Simulation summary

According to the spins' linear response (PBE+U, then linear spin waves), hexagonal GdCo3Ni2 (P6/mmm, hexagonal) (transition: Curie) has a spin-wave bandwidth (linear response) of 588 meV.
At the r2SCAN linear response level, tetragonal Na5Co2S4Br (I4mm, tetragonal) shows a spin-wave bandwidth (linear response) of 91 meV, a paramagnetic Curie temperature θp from linear-response theory of -490 K and a spin-wave velocity (linear response) of 42.6 km/s.
According to r2SCAN linear response, tetragonal NaLiCrAs (P4/nmm, tetragonal) has a spin-wave bandwidth (linear response) of 141 meV, a paramagnetic Curie temperature θp from linear-response theory of -1400 K and a spin-wave velocity (linear response) of 49.0 km/s.
At the r2SCAN linear response level, monoclinic PbBiCuFe2S6 (Cm, monoclinic) shows a spin-wave bandwidth (linear response) of 151 meV, a paramagnetic Curie temperature θp from linear-response theory of -1051 K and a spin-wave velocity (linear response) of 63.0 km/s.
According to r2SCAN linear response, trigonal NdFeN2 (P3_121, trigonal) has a spin-wave bandwidth (linear response) of 352 meV, a paramagnetic Curie temperature θp from linear-response theory of -2145 K and a spin-wave velocity (linear response) of 118.0 km/s.
At the r2SCAN linear response level, tetragonal BaCrS2 (P4/nmm, tetragonal) shows a spin-wave bandwidth (linear response) of 162 meV, a paramagnetic Curie temperature θp from linear-response theory of 611 K and a spin-wave velocity (linear response) of 4.7 km/s.
According to r2SCAN linear response, tetragonal BaFe2Se4 (I4/m, tetragonal) has a spin-wave bandwidth (linear response) of 227 meV, a paramagnetic Curie temperature θp from linear-response theory of -2092 K and a spin-wave velocity (linear response) of 101.3 km/s.
According to r2SCAN linear response, tetragonal LiMnAlAs2 (P-4m2, tetragonal) has a spin-wave bandwidth (linear response) of 100 meV, a paramagnetic Curie temperature θp from linear-response theory of -629 K and a spin-wave velocity (linear response) of 40.7 km/s.
At the r2SCAN linear response level, trigonal K2RhF6 (P-3m1, trigonal) shows a spin-wave bandwidth (linear response) of 5 meV, a paramagnetic Curie temperature θp from linear-response theory of -9 K and a spin-wave velocity (linear response) of 3.4 km/s.
According to r2SCAN linear response, tetragonal CuMg2O2Cl2 (I4/mmm, tetragonal) has a spin-wave bandwidth (linear response) of 597 meV, a paramagnetic Curie temperature θp from linear-response theory of -278 K, a spin-wave velocity (linear response) of 192.2 km/s and a mean-field Néel temperature T_N from linear-response theory of 534 K.
According to r2SCAN linear response, MnCr2O6 (P42/mnm) (transition: Curie) has a spin-wave bandwidth (linear response) of 347 meV.
At the r2SCAN linear response level, TiVO3 (R-3) shows a spin-wave bandwidth (linear response) of 183 meV, a paramagnetic Curie temperature θp from linear-response theory of -932 K, a spin-wave velocity (linear response) of 59.1 km/s and a mean-field Néel temperature T_N from linear-response theory of 904 K.
At the r2SCAN linear response level, monoclinic K2MoCl6 (C2/m, monoclinic) shows a spin-wave bandwidth (linear response) of 10 meV, a paramagnetic Curie temperature θp from linear-response theory of -29 K, a spin-wave velocity (linear response) of 6.3 km/s and a mean-field Néel temperature T_N from linear-response theory of 33 K.
According to r2SCAN linear response, PrCrO4 (I41/amd) has a spin-wave bandwidth (linear response) of 22 meV, a paramagnetic Curie temperature θp from linear-response theory of -47 K and a spin-wave velocity (linear response) of 9.7 km/s.
At the r2SCAN linear response level, hexagonal BaFe4O7 (P6_3/m, hexagonal) shows a spin-wave bandwidth (linear response) of 178 meV, a paramagnetic Curie temperature θp from linear-response theory of -1275 K and a spin-wave velocity (linear response) of 41.5 km/s.
At the r2SCAN linear response level, monoclinic SnTc2O6 (C2/m, monoclinic) shows a spin-wave bandwidth (linear response) of 358 meV, a paramagnetic Curie temperature θp from linear-response theory of -1659 K and a spin-wave velocity (linear response) of 128.8 km/s.